[PBEsol] Au2AgZn (R-3m): second-order elastic constant C13 = 116.1 GPa, second-order elastic constant C33 = 216.8 GPa, second-order elastic constant C44 = 33.29 GPa, polycrystalline Poisson's ratio ν (Hill average) = 0.410, polycrystalline longitudinal elastic wave velocity vl = 3.491 km/s, polycrystalline shear wave velocity = 1.366 km/s